{"formula": "Si–Si oxidation by HO2⁻(aq) in silicon modeled as the SiF3-SiH2OH cluster", "case": "3 additional explicit water molecules, 1 M etchant, stepwise oxidation", "xc": "DLPNO-CCSD(T)/CBS//B3LYP-D4 plus ωB97M-V/SMD solvation", "remark": "this method missed its lab check", "Gibbs energy barrier at 25 °C (largest rise from the reactants or any minimum reached first, even off the path) [kJ/mol]": 66.1, "log10 of the Eyring rate per bond in s⁻¹ (25 °C, 1 mol/L of etchant)": 1.2}
{"formula": "Si", "case": "(Se_Si + Al_Si) complex, charge 0, spin 1/2, about C3v symmetry, nucleus: Si with 4 Si at 2.35 to 2.36 Å, 5.83 Å from the atom with the most spin, mean of 3 alike", "xc": "r2SCAN on HSE06 geometries", "remark": "probably depends on the cell's size; the isotropic part lacks core polarization", "isotropic ²⁹Si hyperfine coupling a [MHz]": -16.1, "axial ²⁹Si hyperfine coupling b (A∥ = a + 2b) [MHz]": -0.30}
{"formula": "amorphous In-Ga-Zn oxide (In:Ga:Zn = 2:1:2)", "case": "O atom (bonded to 3 In and 1 Ga; 3.13 Å from the defect) at an O vacancy (charge +2; the missing O was bonded to 2 In and 1 Ga; nearest metals Ga at 2.0 Å, In at 2.2 Å, In at 2.5 Å, Ga at 3.3 Å and Zn at 3.6 Å)", "xc": "LAK on r2SCAN geometries", "remark": "such values missed their lab check; a learned potential made the glass; includes a lasting rearrangement of the glass", "quadrupole coupling C_Q of ¹⁷O [MHz]": 2.31}
{"formula": "reaction Ni(acac)2(g) + Si2H6(g) → Ni(s) + 2 SiH3OC(CH3)(CHC(CH3)(O))(g)", "case": "acac: acetylacetonate", "xc": "RPBE//rev-vdW-DF2", "remark": "this method missed its lab check, putting depositions too far uphill", "electronic reaction energy [eV]": -0.56, "reaction free energy with each gas at 1 bar (200 °C) [eV]": -0.61, "reaction free energy with each gas at 1 bar (300 °C) [eV]": -0.63, "reaction free energy with each gas at 1 bar (400 °C) [eV]": -0.65}